Task: estimate the r2SCAN result for tetragonal Mg2Pd5ZnSi2 (#127).
Answer: heat of formation -0.60 eV atom⁻¹

Q: What does r2SCAN give for orthorhombic PdCu14Ge (#38)?
A: The number of electrons in occupied 4d states per Pd atom is 9.4, the centre of gravity of the occupied Pd 4d states with respect to the Fermi energy is -3.73 eV, the number of electrons in occupied 3d states per Cu atom is 9.8, the centre of gravity of the occupied Cu 3d states with respect to the Fermi energy is -3.02 eV, the number of electrons in occupied 4s states per Ge atom is 1.5 and the centre of gravity of the occupied Ge 4s states with respect to the Fermi energy is -9.43 eV.